Relaxed structures from a DFT study of atomic Br adsorbed on Si-terminated TaSi2(10-12) precovered with 3.9 Cl per nm²

They can include metastable forms and reference structures, such as a clean host or a free molecule. Learned potentials proposed many of the starting structures, and made any amorphous part.

A slab (Cl6Si60Ta27), relaxed in rev-vdW-DF2 with the first 45 atoms held:
93
Lattice="14.3049 0 0 -4.6427 10.6756 0 0 0 25" pbc="T T F"
Si 10.787 1.638 6
Si 6.519 2.264 6.038
Si -0.298 5.197 6
Si 9.74 5.822 6.038
Si 2.923 8.755 6
Si -1.344 9.381 6.038
Si 13.721 0.529 6.488
Si 2.636 4.087 6.488
Si 5.857 7.646 6.488
Ta 8.317 0.564 6.88
Si 4.068 1.101 6.86
Ta 11.538 4.123 6.88
Si 7.289 4.66 6.86
Ta 0.454 7.681 6.88
Si 10.509 8.218 6.86
Ta 0.257 3.004 7.31
Ta 3.478 6.563 7.31
Ta 6.698 10.121 7.31
Ta 1.67 0.107 7.74
Ta 4.891 3.665 7.74
Ta 8.112 7.224 7.74
Si 9.069 3.049 7.759
Si -2.015 6.607 7.759
Si 1.205 10.166 7.759
Si 12.182 1.921 8.132
Si 1.098 5.48 8.132
Si 4.319 9.038 8.132
Si 6.761 2.045 8.581
Si 2.493 2.671 8.62
Si 9.981 5.604 8.581
Si 5.714 6.229 8.62
Si -1.103 9.162 8.581
Si 8.935 9.788 8.62
Si 9.695 0.936 9.069
Si -1.389 4.494 9.069
Si 1.831 8.053 9.069
Si 0.042 1.508 9.442
Si 3.263 5.067 9.442
Si 6.483 8.625 9.442
Ta 4.291 0.971 9.461
Ta 7.512 4.53 9.461
Ta 10.733 8.088 9.461
Ta 10.536 3.411 9.891
Ta -0.548 6.97 9.891
Ta 2.672 10.528 9.891
Ta 11.948 0.518 10.285
Si 5.057 3.45 10.312
Ta 0.864 4.077 10.285
Si 8.277 7.008 10.312
Ta 4.085 7.635 10.285
Si -2.807 10.567 10.312
Si 8.184 2.321 10.698
Si 11.405 5.879 10.698
Si 0.321 9.438 10.698
Si 2.67 2.454 11.234
Si 12.773 3.085 11.151
Si 5.891 6.012 11.234
Si 1.688 6.643 11.151
Si 9.112 9.571 11.233
Si 4.909 10.202 11.151
Si 5.678 1.363 11.73
Si 8.899 4.922 11.73
Si -2.185 8.48 11.73
Ta 0.262 1.429 11.979
Ta 3.483 4.988 11.979
Ta 6.704 8.546 11.979
Si 10.424 1.879 12.161
Si -0.661 5.438 12.161
Si 2.56 8.996 12.161
Ta 3.32 0.256 12.401
Ta 6.541 3.815 12.4
Ta 9.762 7.373 12.401
Ta 7.927 0.849 12.84
Ta 11.147 4.408 12.839
Ta 0.063 7.966 12.839
Si 12.177 0.245 12.938
Si 1.092 3.804 12.938
Si 4.313 7.363 12.938
Si 4.189 2.817 13.125
Si 7.409 6.376 13.125
Si -3.674 9.934 13.124
Si 8.836 3.14 13.475
Si -2.249 6.699 13.475
Si 0.972 10.257 13.475
Si 12.8 2.572 13.557
Si 1.716 6.131 13.557
Si 4.937 9.689 13.557
Cl 3.329 1.579 14.747
Cl 6.549 5.138 14.748
Cl 9.771 8.694 14.747
Cl 6.664 0.545 15.141
Cl 9.884 4.104 15.141
Cl -1.201 7.665 15.141

A slab (Cl6Si60Ta27), relaxed in rev-vdW-DF2 with the first 45 atoms held:
93
Lattice="14.3049 0 0 -4.6427 10.6756 0 0 0 25" pbc="T T F"
Si 10.787 1.638 6
Si 6.519 2.264 6.038
Si -0.298 5.197 6
Si 9.74 5.822 6.038
Si 2.923 8.755 6
Si -1.344 9.381 6.038
Si 13.721 0.529 6.488
Si 2.636 4.087 6.488
Si 5.857 7.646 6.488
Ta 8.317 0.564 6.88
Si 4.068 1.101 6.86
Ta 11.538 4.123 6.88
Si 7.289 4.66 6.86
Ta 0.454 7.681 6.88
Si 10.509 8.218 6.86
Ta 0.257 3.004 7.31
Ta 3.478 6.563 7.31
Ta 6.698 10.121 7.31
Ta 1.67 0.107 7.74
Ta 4.891 3.665 7.74
Ta 8.112 7.224 7.74
Si 9.069 3.049 7.759
Si -2.015 6.607 7.759
Si 1.205 10.166 7.759
Si 12.182 1.921 8.132
Si 1.098 5.48 8.132
Si 4.319 9.038 8.132
Si 6.761 2.045 8.581
Si 2.493 2.671 8.62
Si 9.981 5.604 8.581
Si 5.714 6.229 8.62
Si -1.103 9.162 8.581
Si 8.935 9.788 8.62
Si 9.695 0.936 9.069
Si -1.389 4.494 9.069
Si 1.831 8.053 9.069
Si 0.042 1.508 9.442
Si 3.263 5.067 9.442
Si 6.483 8.625 9.442
Ta 4.291 0.971 9.461
Ta 7.512 4.53 9.461
Ta 10.733 8.088 9.461
Ta 10.536 3.411 9.891
Ta -0.548 6.97 9.891
Ta 2.672 10.528 9.891
Ta 11.946 0.513 10.289
Si 5.055 3.451 10.317
Ta 0.868 4.088 10.289
Si 8.275 7.012 10.304
Ta 4.088 7.632 10.283
Si -2.819 10.554 10.3
Si 8.184 2.317 10.701
Si 11.41 5.877 10.703
Si 0.31 9.445 10.694
Si 12.784 3.071 11.145
Si 1.689 6.643 11.134
Si 4.911 10.191 11.149
Si 2.664 2.452 11.237
Si 9.154 9.594 11.229
Si 5.889 6.018 11.258
Si 5.658 1.359 11.745
Si 8.895 4.92 11.732
Si -2.197 8.507 11.728
Ta 0.283 1.396 12.007
Ta 3.468 4.99 11.983
Ta 6.721 8.545 11.998
Si 10.441 1.876 12.169
Si -0.694 5.44 12.196
Si 2.541 8.995 12.165
Ta 3.29 0.252 12.39
Ta 6.54 3.809 12.408
Ta 9.765 7.382 12.369
Ta 7.917 0.848 12.844
Ta 11.148 4.416 12.845
Ta 0.07 7.944 12.806
Si 12.232 0.259 12.939
Si 1.106 3.874 12.908
Si 4.283 7.381 12.931
Si 4.169 2.819 13.132
Si 7.436 6.374 13.139
Si -3.775 9.797 13.255
Si 12.881 2.655 13.546
Si 8.839 3.135 13.473
Si -2.297 6.763 13.52
Si 0.944 10.24 13.478
Si 4.967 9.734 13.551
Si 1.85 6.236 13.72
Cl 3.288 1.586 14.735
Cl 6.532 5.132 14.74
Cl 6.644 0.54 15.13
Cl 9.885 4.098 15.14
Cl -1.113 7.615 15.151
Cl 2.209 5.86 15.777

A slab (Cl6Si60Ta27), relaxed in rev-vdW-DF2 with the first 45 atoms held:
93
Lattice="14.3049 0 0 -4.6427 10.6756 0 0 0 25" pbc="T T F"
Si 10.787 1.638 6
Si 6.519 2.264 6.038
Si -0.298 5.197 6
Si 9.74 5.822 6.038
Si 2.923 8.755 6
Si -1.344 9.381 6.038
Si 13.721 0.529 6.488
Si 2.636 4.087 6.488
Si 5.857 7.646 6.488
Ta 8.317 0.564 6.88
Si 4.068 1.101 6.86
Ta 11.538 4.123 6.88
Si 7.289 4.66 6.86
Ta 0.454 7.681 6.88
Si 10.509 8.218 6.86
Ta 0.257 3.004 7.31
Ta 3.478 6.563 7.31
Ta 6.698 10.121 7.31
Ta 1.67 0.107 7.74
Ta 4.891 3.665 7.74
Ta 8.112 7.224 7.74
Si 9.069 3.049 7.759
Si -2.015 6.607 7.759
Si 1.205 10.166 7.759
Si 12.182 1.921 8.132
Si 1.098 5.48 8.132
Si 4.319 9.038 8.132
Si 6.761 2.045 8.581
Si 2.493 2.671 8.62
Si 9.981 5.604 8.581
Si 5.714 6.229 8.62
Si -1.103 9.162 8.581
Si 8.935 9.788 8.62
Si 9.695 0.936 9.069
Si -1.389 4.494 9.069
Si 1.831 8.053 9.069
Si 0.042 1.508 9.442
Si 3.263 5.067 9.442
Si 6.483 8.625 9.442
Ta 4.291 0.971 9.461
Ta 7.512 4.53 9.461
Ta 10.733 8.088 9.461
Ta 10.536 3.411 9.891
Ta -0.548 6.97 9.891
Ta 2.672 10.528 9.891
Ta 11.949 0.523 10.287
Si 5.06 3.453 10.316
Ta 0.866 4.076 10.284
Si 8.269 7.008 10.303
Ta 4.087 7.634 10.286
Si -2.818 10.557 10.299
Si 8.189 2.317 10.699
Si 11.402 5.885 10.696
Si 0.314 9.435 10.7
Si 12.789 3.073 11.136
Si 1.68 6.635 11.15
Si 4.914 10.194 11.143
Si 2.663 2.455 11.239
Si 9.145 9.593 11.233
Si 5.895 6.016 11.255
Si 5.663 1.361 11.734
Si 8.902 4.918 11.744
Si -2.208 8.507 11.726
Ta 0.275 1.399 12.005
Ta 3.478 4.99 11.991
Ta 6.72 8.544 11.993
Si 10.431 1.864 12.165
Si -0.698 5.452 12.186
Si 2.555 8.999 12.177
Ta 3.287 0.254 12.387
Ta 6.546 3.806 12.412
Ta 9.761 7.38 12.362
Ta 7.918 0.852 12.84
Ta 11.172 4.387 12.804
Ta 0.045 7.967 12.849
Si 12.235 0.312 12.916
Si 1.052 3.836 12.921
Si 4.324 7.391 12.933
Si 4.176 2.814 13.129
Si 7.44 6.372 13.136
Si -3.787 9.796 13.257
Si 8.86 3.139 13.478
Si -2.32 6.736 13.513
Si 0.944 10.261 13.477
Si 1.752 6.193 13.555
Si 5.021 9.782 13.552
Si 12.968 2.699 13.719
Cl 3.275 1.587 14.732
Cl 6.565 5.125 14.752
Cl 6.643 0.566 15.13
Cl 9.965 4.017 15.14
Cl -1.201 7.681 15.148
Cl -0.974 2.33 15.775

A slab (Cl6Si60Ta27), relaxed in rev-vdW-DF2 with the first 45 atoms held:
93
Lattice="14.3049 0 0 -4.6427 10.6756 0 0 0 25" pbc="T T F"
Si 10.787 1.638 6
Si 6.519 2.264 6.038
Si -0.298 5.197 6
Si 9.74 5.822 6.038
Si 2.923 8.755 6
Si -1.344 9.381 6.038
Si 13.721 0.529 6.488
Si 2.636 4.087 6.488
Si 5.857 7.646 6.488
Ta 8.317 0.564 6.88
Si 4.068 1.101 6.86
Ta 11.538 4.123 6.88
Si 7.289 4.66 6.86
Ta 0.454 7.681 6.88
Si 10.509 8.218 6.86
Ta 0.257 3.004 7.31
Ta 3.478 6.563 7.31
Ta 6.698 10.121 7.31
Ta 1.67 0.107 7.74
Ta 4.891 3.665 7.74
Ta 8.112 7.224 7.74
Si 9.069 3.049 7.759
Si -2.015 6.607 7.759
Si 1.205 10.166 7.759
Si 12.182 1.921 8.132
Si 1.098 5.48 8.132
Si 4.319 9.038 8.132
Si 6.761 2.045 8.581
Si 2.493 2.671 8.62
Si 9.981 5.604 8.581
Si 5.714 6.229 8.62
Si -1.103 9.162 8.581
Si 8.935 9.788 8.62
Si 9.695 0.936 9.069
Si -1.389 4.494 9.069
Si 1.831 8.053 9.069
Si 0.042 1.508 9.442
Si 3.263 5.067 9.442
Si 6.483 8.625 9.442
Ta 4.291 0.971 9.461
Ta 7.512 4.53 9.461
Ta 10.733 8.088 9.461
Ta 10.536 3.411 9.891
Ta -0.548 6.97 9.891
Ta 2.672 10.528 9.891
Ta 11.955 0.525 10.284
Si 5.065 3.44 10.325
Ta 0.869 4.075 10.282
Si 8.271 7.005 10.322
Ta 4.085 7.638 10.283
Si -2.8 10.571 10.321
Si 8.188 2.317 10.692
Si 11.4 5.885 10.695
Si 0.315 9.447 10.694
Si 12.78 3.09 11.135
Si 1.686 6.645 11.142
Si 5.894 6.005 11.242
Si 9.11 9.568 11.244
Si 4.909 10.208 11.158
Si 2.668 2.446 11.259
Si 5.655 1.339 11.739
Si 8.899 4.912 11.749
Si -2.182 8.475 11.731
Ta 0.251 1.429 11.984
Ta 3.476 4.984 11.991
Ta 6.695 8.549 11.987
Si 10.43 1.872 12.191
Si -0.66 5.449 12.166
Si 2.537 9.006 12.151
Ta 3.343 0.236 12.409
Ta 6.547 3.798 12.433
Ta 9.766 7.367 12.408
Ta 7.902 0.852 12.813
Ta 11.174 4.392 12.809
Si 12.204 0.307 12.912
Si 1.073 3.838 12.926
Si 4.312 7.393 12.922
Ta 0.074 8.013 12.851
Si 4.206 2.805 13.137
Si 7.412 6.379 13.13
Si -3.671 9.937 13.133
Si 8.856 3.134 13.496
Si 1.778 6.233 13.548
Si -2.242 6.69 13.483
Si 4.919 9.74 13.58
Si 1.097 10.344 13.612
Si 12.968 2.704 13.724
Cl 9.768 8.707 14.744
Cl 3.384 1.561 14.76
Cl 6.573 5.148 14.758
Cl 9.97 4.032 15.148
Cl -1.202 7.687 15.133
Cl -0.991 2.297 15.778

A slab (BrCl6Si60Ta27), relaxed in rev-vdW-DF2 with the first 45 atoms held:
94
Lattice="14.3049 0 0 -4.6427 10.6756 0 0 0 22.5" pbc="T T F"
Si 10.787 1.638 6
Si 6.519 2.264 6.038
Si -0.298 5.197 6
Si 9.74 5.822 6.038
Si 2.923 8.755 6
Si -1.344 9.381 6.038
Si 13.721 0.529 6.488
Si 2.636 4.087 6.488
Si 5.857 7.646 6.488
Ta 8.317 0.564 6.88
Si 4.068 1.101 6.86
Ta 11.538 4.123 6.88
Si 7.289 4.66 6.86
Ta 0.454 7.681 6.88
Si 10.509 8.218 6.86
Ta 0.257 3.004 7.31
Ta 3.478 6.563 7.31
Ta 6.698 10.121 7.31
Ta 1.67 0.107 7.74
Ta 4.891 3.665 7.74
Ta 8.112 7.224 7.74
Si 9.069 3.049 7.759
Si -2.015 6.607 7.759
Si 1.205 10.166 7.759
Si 12.182 1.921 8.132
Si 1.098 5.48 8.132
Si 4.319 9.038 8.132
Si 6.761 2.045 8.581
Si 2.493 2.671 8.62
Si 9.981 5.604 8.581
Si 5.714 6.229 8.62
Si -1.103 9.162 8.581
Si 8.935 9.788 8.62
Si 9.695 0.936 9.069
Si -1.389 4.494 9.069
Si 1.831 8.053 9.069
Si 0.042 1.508 9.442
Si 3.263 5.067 9.442
Si 6.483 8.625 9.442
Ta 4.291 0.971 9.461
Ta 7.512 4.53 9.461
Ta 10.733 8.088 9.461
Ta 10.536 3.411 9.891
Ta -0.548 6.97 9.891
Ta 2.672 10.528 9.891
Ta 11.952 0.527 10.282
Si 5.06 3.45 10.314
Ta 0.866 4.074 10.279
Si 8.276 7.006 10.316
Ta 4.086 7.635 10.283
Si -2.809 10.566 10.316
Si 8.187 2.318 10.698
Si 11.399 5.885 10.695
Si 0.321 9.436 10.699
Si 12.78 3.086 11.13
Si 1.687 6.64 11.148
Si 4.91 10.201 11.145
Si 2.667 2.454 11.24
Si 5.89 6.01 11.235
Si 9.105 9.566 11.243
Si 5.678 1.36 11.729
Si 8.907 4.915 11.739
Si -2.189 8.474 11.737
Ta 0.251 1.428 11.979
Ta 3.482 4.985 11.986
Ta 6.699 8.54 11.981
Si 10.422 1.863 12.17
Si -0.668 5.435 12.158
Si 2.567 8.995 12.173
Ta 3.319 0.255 12.404
Ta 6.545 3.81 12.408
Ta 9.76 7.367 12.41
Ta 7.927 0.852 12.84
Ta 11.172 4.384 12.804
Ta 0.063 7.964 12.843
Si 12.202 0.312 12.907
Si 1.066 3.822 12.925
Si 4.324 7.383 12.929
Si 4.192 2.814 13.128
Si 7.414 6.365 13.118
Si -3.681 9.936 13.133
Si 8.856 3.142 13.483
Si -2.251 6.68 13.483
Si 0.971 10.256 13.479
Si 1.751 6.17 13.554
Si 5.013 9.764 13.556
Si 12.952 2.68 13.721
Cl 3.315 1.586 14.743
Cl 6.578 5.142 14.757
Br 9.699 8.67 14.925
Cl 6.663 0.554 15.139
Cl 9.962 4.034 15.139
Cl -1.179 7.632 15.14
Cl -0.984 2.307 15.779

A slab (BrCl6Si60Ta27), relaxed in rev-vdW-DF2 with the first 45 atoms held:
94
Lattice="14.3049 0 0 -4.6427 10.6756 0 0 0 22.5" pbc="T T F"
Si 10.787 1.638 6
Si 6.519 2.264 6.038
Si -0.298 5.197 6
Si 9.74 5.822 6.038
Si 2.923 8.755 6
Si -1.344 9.381 6.038
Si 13.721 0.529 6.488
Si 2.636 4.087 6.488
Si 5.857 7.646 6.488
Ta 8.317 0.564 6.88
Si 4.068 1.101 6.86
Ta 11.538 4.123 6.88
Si 7.289 4.66 6.86
Ta 0.454 7.681 6.88
Si 10.509 8.218 6.86
Ta 0.257 3.004 7.31
Ta 3.478 6.563 7.31
Ta 6.698 10.121 7.31
Ta 1.67 0.107 7.74
Ta 4.891 3.665 7.74
Ta 8.112 7.224 7.74
Si 9.069 3.049 7.759
Si -2.015 6.607 7.759
Si 1.205 10.166 7.759
Si 12.182 1.921 8.132
Si 1.098 5.48 8.132
Si 4.319 9.038 8.132
Si 6.761 2.045 8.581
Si 2.493 2.671 8.62
Si 9.981 5.604 8.581
Si 5.714 6.229 8.62
Si -1.103 9.162 8.581
Si 8.935 9.788 8.62
Si 9.695 0.936 9.069
Si -1.389 4.494 9.069
Si 1.831 8.053 9.069
Si 0.042 1.508 9.442
Si 3.263 5.067 9.442
Si 6.483 8.625 9.442
Ta 4.291 0.971 9.461
Ta 7.512 4.53 9.461
Ta 10.733 8.088 9.461
Ta 10.536 3.411 9.891
Ta -0.548 6.97 9.891
Ta 2.672 10.528 9.891
Ta 11.95 0.516 10.278
Si 5.054 3.446 10.316
Ta 0.865 4.077 10.284
Si 8.276 7.008 10.315
Ta 4.089 7.643 10.282
Si -2.803 10.568 10.315
Si 8.179 2.327 10.694
Si 11.404 5.877 10.7
Si 0.324 9.436 10.698
Si 12.771 3.082 11.149
Si 1.69 6.643 11.145
Si 4.917 10.203 11.132
Si 2.672 2.453 11.239
Si 5.887 6.009 11.238
Si 9.108 9.572 11.24
Si 5.685 1.359 11.738
Si 8.892 4.919 11.737
Si -2.186 8.479 11.729
Ta 0.261 1.427 11.986
Ta 3.48 4.983 11.983
Ta 6.692 8.544 11.979
Si 10.417 1.875 12.157
Si -0.655 5.437 12.172
Si 2.56 8.98 12.172
Ta 3.324 0.253 12.408
Ta 6.541 3.811 12.406
Ta 9.759 7.373 12.405
Ta 7.949 0.826 12.804
Ta 11.145 4.407 12.844
Ta 0.062 7.969 12.84
Si 12.15 0.262 12.926
Si 1.102 3.822 12.931
Si 4.34 7.423 12.909
Si 4.196 2.81 13.126
Si 7.402 6.377 13.131
Si -3.673 9.932 13.129
Si 8.835 3.12 13.478
Si -2.25 6.698 13.479
Si 0.992 10.259 13.482
Si 12.829 2.609 13.556
Si 1.782 6.197 13.556
Si 5.084 9.792 13.716
Cl 6.548 5.145 14.746
Cl 9.757 8.704 14.744
Cl 3.352 1.578 14.756
Cl 6.739 0.475 15.139
Cl 9.882 4.089 15.139
Cl -1.201 7.672 15.138
Br 5.484 9.367 15.944

A slab (BrCl6Si60Ta27), relaxed in rev-vdW-DF2 with the first 45 atoms held:
94
Lattice="14.3049 0 0 -4.6427 10.6756 0 0 0 22.5" pbc="T T F"
Si 10.787 1.638 6
Si 6.519 2.264 6.038
Si -0.298 5.197 6
Si 9.74 5.822 6.038
Si 2.923 8.755 6
Si -1.344 9.381 6.038
Si 13.721 0.529 6.488
Si 2.636 4.087 6.488
Si 5.857 7.646 6.488
Ta 8.317 0.564 6.88
Si 4.068 1.101 6.86
Ta 11.538 4.123 6.88
Si 7.289 4.66 6.86
Ta 0.454 7.681 6.88
Si 10.509 8.218 6.86
Ta 0.257 3.004 7.31
Ta 3.478 6.563 7.31
Ta 6.698 10.121 7.31
Ta 1.67 0.107 7.74
Ta 4.891 3.665 7.74
Ta 8.112 7.224 7.74
Si 9.069 3.049 7.759
Si -2.015 6.607 7.759
Si 1.205 10.166 7.759
Si 12.182 1.921 8.132
Si 1.098 5.48 8.132
Si 4.319 9.038 8.132
Si 6.761 2.045 8.581
Si 2.493 2.671 8.62
Si 9.981 5.604 8.581
Si 5.714 6.229 8.62
Si -1.103 9.162 8.581
Si 8.935 9.788 8.62
Si 9.695 0.936 9.069
Si -1.389 4.494 9.069
Si 1.831 8.053 9.069
Si 0.042 1.508 9.442
Si 3.263 5.067 9.442
Si 6.483 8.625 9.442
Ta 4.291 0.971 9.461
Ta 7.512 4.53 9.461
Ta 10.733 8.088 9.461
Ta 10.536 3.411 9.891
Ta -0.548 6.97 9.891
Ta 2.672 10.528 9.891
Ta 11.95 0.516 10.278
Si 5.054 3.446 10.316
Ta 0.865 4.077 10.283
Si 8.275 7.008 10.315
Ta 4.089 7.644 10.282
Si -2.802 10.567 10.315
Si 8.179 2.327 10.693
Si 11.405 5.879 10.701
Si 0.324 9.435 10.699
Si 12.771 3.081 11.148
Si 1.691 6.642 11.144
Si 4.917 10.204 11.13
Si 2.671 2.452 11.238
Si 5.888 6.009 11.237
Si 9.108 9.572 11.239
Si 5.686 1.359 11.736
Si 8.892 4.918 11.736
Si -2.185 8.479 11.734
Ta 0.26 1.427 11.987
Ta 3.482 4.982 11.982
Ta 6.691 8.544 11.979
Si 10.417 1.876 12.157
Si -0.651 5.438 12.174
Si 2.564 8.98 12.173
Ta 3.325 0.252 12.409
Ta 6.542 3.81 12.406
Ta 9.759 7.372 12.404
Ta 7.95 0.827 12.803
Ta 11.144 4.407 12.843
Ta 0.067 7.971 12.843
Si 12.145 0.264 12.924
Si 1.102 3.825 12.93
Si 4.343 7.426 12.906
Si 4.196 2.808 13.124
Si 7.403 6.376 13.13
Si -3.676 9.93 13.127
Si 8.837 3.12 13.48
Si -2.246 6.698 13.485
Si 0.997 10.262 13.478
Si 12.831 2.614 13.553
Si 1.787 6.199 13.553
Si 5.082 9.795 13.722
Cl 6.547 5.142 14.746
Cl 9.734 8.708 14.737
Cl 3.351 1.573 14.755
Cl 6.739 0.47 15.141
Cl 9.886 4.095 15.139
Br -1.16 7.709 15.326
Cl 5.431 9.399 15.778

A slab (BrCl6Si60Ta27), relaxed in rev-vdW-DF2 with the first 45 atoms held:
94
Lattice="14.3049 0 0 -4.6427 10.6756 0 0 0 22.5" pbc="T T F"
Si 10.787 1.638 6
Si 6.519 2.264 6.038
Si -0.298 5.197 6
Si 9.74 5.822 6.038
Si 2.923 8.755 6
Si -1.344 9.381 6.038
Si 13.721 0.529 6.488
Si 2.636 4.087 6.488
Si 5.857 7.646 6.488
Ta 8.317 0.564 6.88
Si 4.068 1.101 6.86
Ta 11.538 4.123 6.88
Si 7.289 4.66 6.86
Ta 0.454 7.681 6.88
Si 10.509 8.218 6.86
Ta 0.257 3.004 7.31
Ta 3.478 6.563 7.31
Ta 6.698 10.121 7.31
Ta 1.67 0.107 7.74
Ta 4.891 3.665 7.74
Ta 8.112 7.224 7.74
Si 9.069 3.049 7.759
Si -2.015 6.607 7.759
Si 1.205 10.166 7.759
Si 12.182 1.921 8.132
Si 1.098 5.48 8.132
Si 4.319 9.038 8.132
Si 6.761 2.045 8.581
Si 2.493 2.671 8.62
Si 9.981 5.604 8.581
Si 5.714 6.229 8.62
Si -1.103 9.162 8.581
Si 8.935 9.788 8.62
Si 9.695 0.936 9.069
Si -1.389 4.494 9.069
Si 1.831 8.053 9.069
Si 0.042 1.508 9.442
Si 3.263 5.067 9.442
Si 6.483 8.625 9.442
Ta 4.291 0.971 9.461
Ta 7.512 4.53 9.461
Ta 10.733 8.088 9.461
Ta 10.536 3.411 9.891
Ta -0.548 6.97 9.891
Ta 2.672 10.528 9.891
Ta 11.954 0.529 10.288
Si 5.053 3.454 10.307
Ta 0.87 4.08 10.279
Si 8.267 6.995 10.304
Ta 4.085 7.63 10.283
Si -2.812 10.564 10.321
Si 8.188 2.317 10.704
Si 11.397 5.885 10.693
Si 0.314 9.44 10.696
Si 12.773 3.085 11.133
Si 1.698 6.638 11.135
Si 4.919 10.187 11.144
Si 5.925 6.034 11.237
Si 9.103 9.566 11.242
Si 2.667 2.454 11.259
Si 5.665 1.358 11.742
Si 8.886 4.946 11.728
Si -2.201 8.47 11.758
Ta 0.246 1.429 11.985
Ta 3.485 4.984 11.999
Ta 6.718 8.508 12.013
Si 10.395 1.883 12.204
Si -0.682 5.423 12.171
Si 2.565 8.992 12.162
Ta 3.317 0.246 12.416
Ta 6.542 3.822 12.373
Ta 9.735 7.364 12.4
Ta 7.923 0.857 12.848
Ta 11.156 4.39 12.805
Ta 0.079 7.94 12.805
Si 12.204 0.338 12.909
Si 1.101 3.887 12.902
Si 4.328 7.4 12.929
Si 4.207 2.818 13.145
Si -3.691 9.929 13.131
Si 7.307 6.235 13.255
Si 8.788 3.203 13.525
Si -2.254 6.682 13.49
Si 5.049 9.814 13.546
Si 0.973 10.23 13.48
Si 13.032 2.783 13.725
Si 1.896 6.285 13.727
Cl 3.311 1.581 14.739
Cl 9.753 8.699 14.743
Cl 6.664 0.522 15.138
Cl 9.977 4.059 15.149
Cl -1.138 7.579 15.132
Cl -0.922 2.383 15.772
Br 2.264 5.818 15.942

A slab (Cl6Si60Ta27), relaxed in rev-vdW-DF2 with the first 45 atoms held:
93
Lattice="14.3049 0 0 -4.6427 10.6756 0 0 0 22.5" pbc="T T F"
Si 10.787 1.638 6
Si 6.519 2.264 6.038
Si -0.298 5.197 6
Si 9.74 5.822 6.038
Si 2.923 8.755 6
Si -1.344 9.381 6.038
Si 13.721 0.529 6.488
Si 2.636 4.087 6.488
Si 5.857 7.646 6.488
Ta 8.317 0.564 6.88
Si 4.068 1.101 6.86
Ta 11.538 4.123 6.88
Si 7.289 4.66 6.86
Ta 0.454 7.681 6.88
Si 10.509 8.218 6.86
Ta 0.257 3.004 7.31
Ta 3.478 6.563 7.31
Ta 6.698 10.121 7.31
Ta 1.67 0.107 7.74
Ta 4.891 3.665 7.74
Ta 8.112 7.224 7.74
Si 9.069 3.049 7.759
Si -2.015 6.607 7.759
Si 1.205 10.166 7.759
Si 12.182 1.921 8.132
Si 1.098 5.48 8.132
Si 4.319 9.038 8.132
Si 6.761 2.045 8.581
Si 2.493 2.671 8.62
Si 9.981 5.604 8.581
Si 5.714 6.229 8.62
Si -1.103 9.162 8.581
Si 8.935 9.788 8.62
Si 9.695 0.936 9.069
Si -1.389 4.494 9.069
Si 1.831 8.053 9.069
Si 0.042 1.508 9.442
Si 3.263 5.067 9.442
Si 6.483 8.625 9.442
Ta 4.291 0.971 9.461
Ta 7.512 4.53 9.461
Ta 10.733 8.088 9.461
Ta 10.536 3.411 9.891
Ta -0.548 6.97 9.891
Ta 2.672 10.528 9.891
Ta 11.949 0.523 10.288
Si 5.06 3.453 10.317
Ta 0.865 4.076 10.284
Si 8.27 7.008 10.303
Ta 4.087 7.634 10.287
Si -2.818 10.558 10.299
Si 8.189 2.317 10.699
Si 11.402 5.885 10.696
Si 0.314 9.435 10.7
Si 12.789 3.072 11.136
Si 4.914 10.194 11.143
Si 2.663 2.456 11.239
Si 1.68 6.635 11.15
Si 9.146 9.593 11.233
Si 5.895 6.016 11.256
Si 5.664 1.361 11.734
Si 8.903 4.918 11.744
Si -2.207 8.508 11.726
Ta 0.275 1.4 12.005
Ta 3.479 4.989 11.991
Ta 6.721 8.544 11.993
Si 10.431 1.864 12.165
Si -0.698 5.452 12.186
Si 2.555 8.999 12.177
Ta 3.287 0.255 12.387
Ta 6.546 3.806 12.412
Ta 9.762 7.381 12.361
Ta 7.919 0.853 12.84
Ta 11.173 4.387 12.805
Ta 0.046 7.967 12.848
Si 12.233 0.31 12.916
Si 1.052 3.833 12.922
Si 4.322 7.387 12.934
Si 4.177 2.813 13.13
Si 7.44 6.371 13.136
Si -3.787 9.796 13.257
Si 8.861 3.139 13.479
Si -2.319 6.736 13.513
Si 0.945 10.261 13.477
Si 1.748 6.188 13.554
Si 5.011 9.771 13.552
Si 12.961 2.69 13.719
Cl 3.275 1.587 14.732
Cl 6.566 5.125 14.752
Cl 6.645 0.567 15.13
Cl 9.965 4.019 15.141
Cl -1.201 7.681 15.148
Cl -0.981 2.322 15.777
